{"compound": "Mg2SSe", "space_group": "Pmmn", "system": "(100) surface, 7.5 Å film", "method": "PET-OMAD-S (machine-learned potential)", "surface energy per unit area [J/m²]": 0.82}
{"compound": "Pu3Al", "space_group": "P4mm", "system": "neutral Pu vacancy (4-fold site), 32-atom cell, Al-rich", "method": "SOGGA", "remark": "doubtful: it includes the strain energy of another functional's geometry", "E_form [eV]": 1.79}
{"compound": "YZr2Ga", "system": "(110) thin film, about 8 Å thick (on the ordered crystal's own axes), with Ti for the outermost Zr", "method": "HSE06 hybrid DFT", "calculated band gap [eV]": 0.00}
{"compound": "AgSnMnTe3", "space_group": "P21/m", "system": "(010) surface, 8.1 Å film", "method": "DFT (PBEsol)", "average nearest-neighbor distance ⟨d_NN⟩ [angstrom]": 2.699, "slab thickness between the outermost nuclei [angstrom]": 6.662, "shortest interatomic distance d_min [angstrom]": 2.576}
{"compound": "BaIrAs2", "system": "(001) thin film, about 11 Å thick (on the ordered crystal's own axes), with Co for the outermost Ir", "method": "DFT (PBEsol)", "work function Φ [eV]": 3.30}
{"compound": "CuIn2Sb2(001)", "space_group": "P21/c, #14", "system": "5.6 Å film", "method": "HISS+SOC", "remark": "doubtful", "N(E) within ~0.2 eV of E_F [states/eV per atom]": 0.205}
{"compound": "ordered ZrSe0.5Te1.5", "space_group": "P-3m1, #164", "method": "rVV10", "wavenumber of the lowest-lying optical phonon at the Brillouin zone centre (negative if imaginary) [1/cm]": 49.60}
{"compound": "LaIr4Se8", "space_group": "R-3m, #166", "system": "I atom occupying a Se lattice site (site 1 of 2), 1 in 16", "method": "DFT (PBEsol)", "energy of substitution [eV]": -0.34}
{"compound": "InGa2Al3Sb6", "space_group": "Cm, #8", "system": "neutral In antisite on the Ga site (site 2 of 2), 36-atom cell", "method": "r2SCAN meta-GGA", "average displacement of first-nearest-neighbor atoms away from the defect site [angstrom]": 0.130, "maximum host-atom displacement Δr_max [angstrom]": 0.143}
{"compound": "AuTaS3", "space_group": "Cmcm, #63", "method": "MACE-MPA-0 (machine-learned potential)", "G_H [GPa]": 29.73, "Young's modulus (Voigt–Reuss–Hill average) [GPa]": 79.78, "maximum zone-centre vibrational frequency of the computational cell [1/cm]": 371.8, "ν (Hill average)": 0.342, "speed of sound (longitudinal, polycrystalline) [km s⁻¹]": 3.860, "transverse elastic wave velocity in the polycrystal [km s⁻¹]": 1.892}
{"compound": "PbCdSn2Se4", "space_group": "Pmmm, #47", "system": "neutral Sn vacancy, 32-atom cell, from the pure elements", "method": "HSE06 hybrid DFT", "remark": "doubtful: it includes the strain energy of another functional's geometry", "E_form [eV]": 0.93}
{"compound": "CsHg2GaSe4", "system": "(001) thin film, about 9 Å thick (on the ordered crystal's own axes), with Zn for the outermost Hg", "method": "DFT (PBEsol)", "EA [eV]": 3.96}
{"compound": "PtSnNb2S8", "space_group": "Pm, #6", "system": "nanosheet, 2 layers", "method": "HSE06 hybrid DFT", "work function Φ [eV]": 6.01}
{"compound": "SnGe2Si2", "space_group": "Imm2", "system": "neutral Ge-on-Sn antisite (site 2 of 2), 30-atom cell, from the pure elements", "method": "DFT (PBEsol)", "E_form [eV]": -0.24}
{"compound": "La2Ir4CuP3", "space_group": "P-4m2", "system": "Lu substituting for La, 1 in 6", "method": "HSE06 hybrid DFT", "N(E) within ~0.4 eV of E_F [states/eV per atom]": 0.238}
{"compound": "Ru2Co3Ni", "space_group": "Pm, #6", "method": "DFT-LDA", "N(E) within ~0.4 eV of E_F [states/eV per atom]": 1.384, "spin polarisation near the Fermi level [%]": -9.74, "maximum spin magnetic moment on a single atom [μ_B]": 1.574}